## trigonal WPtTe4 in P-3m1, on the lattice of CrPtTe4
DFT (PBEsol) results
computed band gap: 0.00 eV

## monoclinic HfSe2O6 in P21/c
SevenNet-l3i5 (machine-learned potential) results
lowest optical phonon at the zone centre (negative if imaginary): 29.61 cm⁻¹

## cubic Na2PtH6 in Fm-3m, +3% biaxial strain in the (001) plane
HSE06@PBE results
computed smallest direct gap: 5.231 eV

## monoclinic ordered Mg0.5Zn0.5O in Cm
DFT (r2SCAN) results
volume: 11.8 Å³/atom

## rhombohedral LiScS2 in R-3m
DFT (PBEsol) results
shear modulus (Hill average): 40.06 GPa
Young's modulus (Hill average): 98.21 GPa
elastic constant C11: 137.9 GPa
elastic constant C12: 34.40 GPa
elastic constant C13: 27.71 GPa

## orthorhombic GaB3N2P2 in Pmm2
HSE06@PBE results
computed band gap: 1.06 eV

## tetragonal ordered Hf0.5Zr0.5NbO4 in P-4m2, -1% biaxial strain in the (001) plane
DFT (PBE) results
strain normal to the (001) plane: 0.546 %

## hexagonal Li9Sn4 in P63/mmc
DFT (PBE) results
volume: 19.2 Å³/atom